Calculated properties

* Ba1 Li1 P1 in P-6m2: G0W0 with the Wannier-Mott model (from r2SCAN) (remark: with the Wannier-Mott model standing in for that equation) calculated G0W0+BSE optical gap 1.49 eV